Within r2SCAN+rVV10, neutral Sr on the Pb site (Sr$_{\mathrm{Pb}}$) in Sr$_{4}$PbO$_{5}$ (I4, tetragonal) (40 atoms per supercell, pure elements as reference) (remark: doubtful: it includes the strain energy of another functional's geometry) is found to have a defect formation energy of -3.50 eV.